Computed values

Ca3Ni2P3 [Cmcm] by r2SCAN meta-GGA => modulus of elasticity in shear 52.5 GPa, elastic modulus (E) 129 GPa, Poisson's ratio (μ) 0.23, D_calc 3.71 g/cm³, bulk modulus 79.2 GPa, universal anisotropy index (5G_V/G_R + K_V/K_R − 6) 0.18
K3Na2TlF9 [P-3m1, no. 164] by r2SCAN meta-GGA => ħω_p 0.64 eV, root mean square (RMS) electron velocity on the Fermi surface 0.61 ×10⁵ m/s, bulk resistivity × electron mean free path 88.1 ×10⁻¹⁶ Ω m², ω_p,min 0.13 eV, largest intraband plasma frequency 0.78 eV, best-axis ρλ 60.6 ×10⁻¹⁶ Ω m²
TaRh5In4 [P4/mmm] by r2SCAN meta-GGA => formation energy -0.51 eV atom⁻¹
Pt2NiAl [I4/mmm, no. 139] by r2SCAN meta-GGA => reflectivity for light of wavelength 450 nm 58 %, reflectivity for light of wavelength 550 nm 58 %, reflectivity for light of wavelength 633 nm 57 %, reflectivity for light of wavelength 650 nm 57 %
ScAlSe3 [Pnma, no. 62] by r2SCAN+rVV10 => Pugh's ductility index (B/G) 1.86, speed of longitudinal sound waves 3.89 km s⁻¹, sound velocity v_T (shear mode) 2.18 km s⁻¹, Debye-averaged speed of sound 2.42 km s⁻¹, Debye temperature (Θ_D) 244 K, glass limit of κ_lat 0.53 W/m·K
LaInIrO6 [P-31c] by r2SCAN meta-GGA => ⟨V_Bader⟩(La) 19.5 Å³, ⟨V_Bader⟩(In) 11.9 Å³, ⟨V_Bader⟩(Ir) 10.6 Å³, ⟨V_Bader⟩(O) 14.4 Å³
C6H8N2O4 [P2_1/c, no. 14] by HSE06 hybrid DFT => calculated bandgap 4.59 eV
Sr6(Te2O6)(TeO3)2Br4 [C2/m, no. 12] by r2SCAN meta-GGA => ⟨V_Bader⟩(Sr) 17.7 Å³, ⟨V_Bader⟩(Te) 20.0 Å³, ⟨V_Bader⟩(Br) 37.5 Å³, ⟨V_Bader⟩(O) 15.4 Å³
Au4SnSb [P1, no. 1] by r2SCAN meta-GGA => ⟨V_Bader⟩(Au) 22.8 Å³, ⟨V_Bader⟩(Sn) 20.4 Å³, ⟨V_Bader⟩(Sb) 22.5 Å³
CuAlTiS4 [Imma, no. 74] by r2SCAN meta-GGA => reflectivity for light of wavelength 450 nm 24 %, reflectivity for light of wavelength 550 nm 25 %, reflectivity for light of wavelength 633 nm 35 %, reflectivity for light of wavelength 650 nm 37 %
BaCaNiF6 [P-31c, no. 163] by r2SCAN+U => opposite-spin valence band edge below the VBM 0.12 eV, width of the fully spin-polarized energy window above the CBM 0.35 eV
Cs2Th2SnTe6 [C2/m, no. 12] by r2SCAN+rVV10 => convex hull distance ΔE_hull 14 meV/atom, cohesive energy 4.22 eV atom⁻¹, D_calc 5.49 g/cm³, formation energy with SOC -1.242 eV atom⁻¹
Cs3Pb2CuCl9 [C2/m, no. 12] by r2SCAN+U+rVV10 => calculated bandgap 0.47 eV
BaMg3Ga2 [Immm, no. 71] by r2SCAN meta-GGA (remark: metallic, and in good metals electrons carry most of the heat) => Pugh's ductility index (B/G) 1.74, speed of longitudinal sound waves 4.20 km s⁻¹, sound velocity v_T (shear mode) 2.39 km s⁻¹, Debye-averaged speed of sound 2.66 km s⁻¹, Debye temperature (Θ_D) 272 K, glass limit of κ_lat 0.59 W/m·K
HfMnB4 [Pbam] by r2SCAN meta-GGA => formation energy -0.67 eV atom⁻¹
CsCdPuTe3 [Cmcm, no. 63] by r2SCAN+rVV10 => c-axis electron effective mass 2.0 m_e, electron effective mass m_e* along the a direction 6.7 m_e
Cs3TiTe3 [C2/m, no. 12] by r2SCAN+rVV10 shifted to the HSE06 gap => calculated offset of the absorption onset above the band gap 0.13 eV, energy at which direct absorption first reaches 10 per micrometre 3.20 eV, α at 589 nm (direct transitions only) 2.7 per μm, ideal solar conversion efficiency of a 0.5 micron thick PV cell without phonon-assisted absorption 18.9 %
Ag2InSiTe4 [Fmm2, no. 42] by r2SCAN+rVV10 => ε_2^inter(3 eV) 7.0, ε_2^inter(5 eV) 9.0
MgNiSi2O6 [C2/c, no. 15] by HSE06 hybrid DFT => largest absolute integrated magnetization in any Ni atomic sphere 1.73 μB
Ca4RhPd3 [P4/mmm] by r2SCAN meta-GGA => mean Bader effective charge Q_B of Ca 1.31 e, mean Bader effective charge Q_B of Rh -1.44 e, mean Bader effective charge Q_B of Pd -1.27 e
C20H16N4O4 [P-1, no. 2] by r2SCAN+rVV10 => effective mass m_n* for electrons 3° away from the a axis 3.3 m_e, electron effective mass along a direction 11° from [1−1−1] 9.3 m_e, electron effective mass along a direction 6° from [01−1] 33 m_e
MgPd5Au2 [I4/mmm, no. 139] by r2SCAN meta-GGA => Pd 4d projected DOS at the Fermi level (states/eV per Pd atom) 0.68, Au 5d projected DOS at the Fermi level (states/eV per Au atom) 0.10
MgFe2Rh3 [P4/mmm, no. 123] by r2SCAN meta-GGA => CIE 1976 lightness 82, CIELAB a* -2, b* 1, C* 3
K2NaAlSb2 [Ibam, no. 72] by r2SCAN+rVV10 => convex hull distance ΔE_hull 0.0 meV/atom, cohesive energy 2.66 eV atom⁻¹, D_calc 3.23 g/cm³, formation energy with SOC -0.607 eV atom⁻¹
MoCr5Si2 [P-4m2, no. 115] by r2SCAN meta-GGA => formation energy -0.16 eV atom⁻¹
Y2Ir3Ga9 [Cmcm, no. 63] by r2SCAN meta-GGA => DOS at E_F with SOC 0.25 per eV per atom
TlMn2Br6 [P-31m, no. 162] by r2SCAN+U+rVV10 => effective mass of electrons 0.61 m_e
BaLa4Ti4O15 [P-3c1] by r2SCAN meta-GGA => electric field gradient V_zz at Ba 4.37 ×10²¹ V/m², quadrupole asymmetry parameter for barium 0.00, absolute value of the nuclear quadrupole coupling constant of barium 24.9 MHz, highest pure quadrupole resonance frequency of barium 12.5 MHz
C8H6ClF3N2O4 [P-1] by r2SCAN+rVV10 => stiffness matrix element C45 0.2 GPa, stiffness matrix element C46 0.0 GPa, stiffness matrix element C56 1.0 GPa
ScTiAl [P6_3/mmc, no. 194] by r2SCAN meta-GGA => worst-axis resistivity scaling figure of merit ρ_0 × λ 35.9 ×10⁻¹⁶ Ω m², transport spin polarisation -21 %
Mg3RhIn4 [I4/mmm] by r2SCAN meta-GGA => Rh 4d orbital occupancy per atom 8.6, normalized first moment of the occupied Rh 4d projected density of states about E_F -2.03 eV, In 5s orbital occupancy per atom 1.3, normalized first moment of the occupied In 5s projected density of states about E_F -5.88 eV, In 5p orbital occupancy per atom 2.6, normalized first moment of the occupied In 5p projected density of states about E_F -3.32 eV
Rb2CeBr8 [C2/m, no. 12] by HSE06 hybrid DFT => calculated E_g^dir 2.21 eV, calculated band gap in the presence of spin-orbit coupling 2.10 eV